Computed values

Within RPBE, a single Nb adatom on two layers of pseudomorphic Nb on Mo(110) (remark: not checked against measurements; functionals disagree on its spin; the added element's arrangement is assumed) is found to have a hopping diffusion barrier in the easiest direction of 0.191 eV.